NiPd₂Pt₂Fe₄(100) surface in C2/m, 10.7 Å film; r²SCAN; work function 4.42 eV
Be2Ru in P63/mmc, (10-10) surface, 11.2 Å film; r²SCAN; work function 4.61 eV
CdPSe₂S, substitutional Sb on the Se site in a sheet, 1 in 12; LDA; work function 5.36 eV
Zr₈La(001) surface in I4/mmm, 9.0 Å film; LDA; work function 3.81 eV
D019 trinickel aluminide(10-10) surface, 8.7 Å film; LDA (remark: doubtful); work function 4.83 eV
CuGdGe(11-20) surface in P6₃/mmc, 6.3 Å film; HSE06; work function 4.11 eV
Ru₂MoHf₃, (110) surface slab, about 11 Å thick, with Fe for the outermost Ru; HSE06 (remark: doubtful); work function 4.24 eV
Cu₄CaP₂(001) surface in P4₂/mnm, 9.4 Å film; BLYP; work function 3.64 eV